Relaxed structures from a DFT study of Sn on Zn's site in MgZnSe2 (P-4m2)

They can include metastable forms and reference structures, such as a clean host or a free molecule. Learned potentials proposed many of the starting structures, and made any amorphous part.

A periodic cell (Mg12Se24SnZn11, charge -2, net moment 2 μB), relaxed in DD-RSH-CAM with forces of up to 0.12 eV/Å left:
48
Lattice="-4.0806 -8.1612 -5.8158 4.0806 -8.1612 5.8158 -8.1612 4.0806 5.8158" pbc="T T T"
Zn -6.298 -6.202 -2.871
Se -6.275 -4.15 -1.55
Se -1.989 -12.266 -1.468
Se -6.117 -8.167 -1.368
Se -2.04 -8.154 -1.444
Se -2.204 -4.044 -1.402
Mg -0.042 -8.184 0.022
Mg -0.149 -4.043 -0.002
Mg -4.266 -3.911 0.041
Mg -0.083 -0.016 0.023
Mg -4.009 -12.317 0.064
Mg -8.187 -8.126 0.092
Mg -4.017 -8.125 0.051
Mg -8.306 -3.933 0.084
Se -6.938 -1.996 1.026
Se -0.289 -14.342 1.49
Se -4.137 -10.225 1.502
Se -0.032 -10.232 1.522
Se 0.023 -6.096 1.477
Se -8.131 -6.048 1.523
Se -4.078 -6.023 1.479
Se 0.185 -2.043 1.541
Se -3.741 -2.023 1.697
Sn -9.745 -1.984 1.995
Zn -6.162 -10.226 2.918
Zn -2.094 -10.237 2.913
Zn -6.086 -6.076 2.888
Zn -2.02 -6.066 2.851
Zn 1.948 -10.245 3.017
Zn -10.091 -6.08 3.039
Zn 2.001 -6.145 2.971
Zn -1.741 -2.021 3.038
Zn -5.778 -2.013 3.124
Se -6.15 -8.138 4.239
Se -2.132 -8.1 4.193
Se -6.224 -12.276 4.289
Se 1.911 -8.169 4.361
Se -6.087 -4.098 4.398
Se -1.969 -4.104 4.38
Se -6.162 0.032 4.429
Mg -4.17 -8.242 5.845
Mg -0.209 -8.318 5.866
Mg -8.092 -8.235 5.888
Mg -4.034 -4.134 5.873
Se -4.192 -6.178 7.35
Se -0.154 -6.227 7.325
Se -4.13 -2.062 7.341
Zn -2.161 -6.162 8.733
